Simulation summary

formula	symmetry	theory	mean density of states in a window of roughly ±0.2 eV centred on EF [states/eV per atom]	polarization-averaged intraband plasma energy [eV]	ωp (basal plane) [eV]	ωp ∥ c [eV]	direction-averaged ρλ [10⁻¹⁶ Ω m²]	(ρλ)_ab [10⁻¹⁶ Ω m²]
Li3Te2	P-3m1, no. 164	r²SCAN	0.610	3.338	2.517	4.557	19.12	30.85